DFT results

Within r2SCAN+rVV10, a surface Ru atom (bonded to 9 Ru, and to Ru of the adsorbate; level with the adsorbate-free surface's top heavy atom; one of 3 alike) beside the adsorbed product of the step Ru(EtCp)2 → Ru(EtCp)* + EtCp* on bare Ru(0001) slab (0.99 nm⁻² coverage) (remark: the product may have lower forms) is found to have a Ru-Ru bond length (min) of 2.58 Å, a longest Ru–Ru bond length of 2.94 Å and a ruthenium–ruthenium bond length to the adsorbed species of 2.46 Å.